* Rh2PdSb in I4/mmm, tetragonal, V_Pd^0 center, 32-site supercell: DFT-r2SCAN electronic density of states near the Fermi level (within about 0.4 eV) 0.837 states/eV per atom